HgCdSe2 (P-4m2), Cu at an interstitial site by the study of a defect (r2SCAN+rVV10, against HSE06's band edges) => defect formation energy (DFE) with E_F at the center of the band gap, under defect-favoring growth conditions 0.28 eV, energy to form the interstitial from its elemental reservoir at a mid-gap Fermi level 0.28 eV
Ir3Si5 (P21/c), Mo substituting for Ir by the study of a defect (r2SCAN, against HSE06's band edges) => defect formation energy (DFE) with E_F at the center of the band gap, under defect-favoring growth conditions 1.13 eV
β-In2S3, Yb substituting for In by the study of a defect (r2SCAN, against HSE06's band edges) => defect formation energy (DFE) with E_F at the center of the band gap, under defect-favoring growth conditions 0.44 eV
AgCuCdGeSe4 (I-4), interstitial Fe by the study of a defect (r2SCAN, against HSE06's band edges) => defect formation energy (DFE) with E_F at the center of the band gap, under defect-favoring growth conditions 1.53 eV, energy to form the interstitial from its elemental reservoir at a mid-gap Fermi level 1.13 eV
Mg3BN3 (P4/mmm), Pd substituting for B by the study of a defect (r2SCAN, against HSE06's band edges, with one trapped carrier's self-interaction removed) => defect formation energy (DFE) with E_F at the center of the band gap, under defect-favoring growth conditions 3.48 eV, mid-gap defect formation energy minimised over sites and allowed chemical potentials 3.48 eV
hexagonal La2O3 (P-3m1), Na at an interstitial site by the study of a defect (r2SCAN, against HSE06's band edges, with one trapped carrier's self-interaction removed) => defect formation energy (DFE) with E_F at the center of the band gap, under defect-favoring growth conditions 0.55 eV, energy to form the interstitial from its elemental reservoir at a mid-gap Fermi level 0.55 eV
Ca5Ga6O14 (Cmc21), P at an interstitial site by the study of a defect (r2SCAN, against HSE06's band edges) => defect formation energy (DFE) with E_F at the center of the band gap, under defect-favoring growth conditions 2.80 eV, energy to form the interstitial from its elemental reservoir at a mid-gap Fermi level 1.14 eV
TiGeTe6 (C2/m), interstitial Li by the study of a defect (r2SCAN+rVV10, against HSE06's band edges) => defect formation energy (DFE) with E_F at the center of the band gap, under defect-favoring growth conditions 0.50 eV, energy to form the interstitial from its elemental reservoir at a mid-gap Fermi level -1.25 eV
Sc2In4O9 (P-3c1), Al at an interstitial site by the study of a defect (r2SCAN, against HSE06's band edges) => defect formation energy (DFE) with E_F at the center of the band gap, under defect-favoring growth conditions -0.44 eV, energy to form the interstitial from its elemental reservoir at a mid-gap Fermi level -4.12 eV
orthorhombic LaGaO3 (Pnma), Cu at an interstitial site by the study of a defect (r2SCAN, against HSE06's band edges) => defect formation energy (DFE) with E_F at the center of the band gap, under defect-favoring growth conditions 4.35 eV, energy to form the interstitial from its elemental reservoir at a mid-gap Fermi level 4.35 eV
Ti2ON2 (P1), Al on Ti's site by the study of a defect (r2SCAN, against HSE06's band edges) => defect formation energy (DFE) with E_F at the center of the band gap, under defect-favoring growth conditions 1.63 eV
PdSiSe3 (C2/m), O at an interstitial site by the study of a defect (r2SCAN+rVV10, against HSE06's band edges) => defect formation energy (DFE) with E_F at the center of the band gap, under defect-favoring growth conditions 2.76 eV, energy to form the interstitial from its elemental reservoir at a mid-gap Fermi level -1.27 eV
scheelite-type ScVO4 (I41/a), Ge substituting for vanadium by the study of a defect (r2SCAN, against HSE06's band edges, with one trapped carrier's self-interaction removed) => defect formation energy (DFE) with E_F at the center of the band gap, under defect-favoring growth conditions 0.58 eV
chalcopyrite BeSnP2, Li at an interstitial site by the study of a defect (r2SCAN, against HSE06's band edges) => defect formation energy (DFE) with E_F at the center of the band gap, under defect-favoring growth conditions 0.87 eV, energy to form the interstitial from its elemental reservoir at a mid-gap Fermi level -0.18 eV
B1 ZnO, O self-interstitial by the study of a defect (r2SCAN, against HSE06's band edges) => defect formation energy (DFE) with E_F at the center of the band gap, under defect-favoring growth conditions 3.00 eV, energy to form the interstitial from its elemental reservoir at a mid-gap Fermi level 1.90 eV
InAlP2 (P-4m2), Fe at an interstitial site by the study of a defect (r2SCAN, against HSE06's band edges) => defect formation energy (DFE) with E_F at the center of the band gap, under defect-favoring growth conditions 2.34 eV, energy to form the interstitial from its elemental reservoir at a mid-gap Fermi level 2.20 eV
Ca3P2 (C2/m), Ge on P's site by the study of a defect (r2SCAN+rVV10, against HSE06's band edges) => defect formation energy (DFE) with E_F at the center of the band gap, under defect-favoring growth conditions 0.92 eV
Al17O21N3 (P1), Cu substituting for Al by the study of a defect (r2SCAN, against HSE06's band edges) => defect formation energy (DFE) with E_F at the center of the band gap, under defect-favoring growth conditions 3.87 eV
Mg2GeO4 (Pnma), Ga substituting for Ge by the study of a defect (r2SCAN, against HSE06's band edges, with one trapped carrier's self-interaction removed) => defect formation energy (DFE) with E_F at the center of the band gap, under defect-favoring growth conditions 1.12 eV
wurtzite CdSe (P63mc), interstitial H by the study of a defect (r2SCAN, against HSE06's band edges) => defect formation energy (DFE) with E_F at the center of the band gap, under defect-favoring growth conditions 1.43 eV
BeZnSi2As4 (I-4), Au substituting for Zn by the study of a defect (r2SCAN, against HSE06's band edges) => defect formation energy (DFE) with E_F at the center of the band gap, under defect-favoring growth conditions 0.76 eV, mid-gap defect formation energy minimised over sites and allowed chemical potentials 0.76 eV
CuCdAlS3 (Cm), Fe substituting for Al by the study of a defect (r2SCAN, against HSE06's band edges) => defect formation energy (DFE) with E_F at the center of the band gap, under defect-favoring growth conditions 0.14 eV
Ca3MoO6 (R-3), interstitial Al by the study of a defect (r2SCAN, against HSE06's band edges) => defect formation energy (DFE) with E_F at the center of the band gap, under defect-favoring growth conditions -1.03 eV, energy to form the interstitial from its elemental reservoir at a mid-gap Fermi level -4.58 eV
Bi2OS2 (P4/nmm), Li at an interstitial site by the study of a defect (r2SCAN+rVV10, against HSE06's band edges) => defect formation energy (DFE) with E_F at the center of the band gap, under defect-favoring growth conditions 0.64 eV, energy to form the interstitial from its elemental reservoir at a mid-gap Fermi level -1.39 eV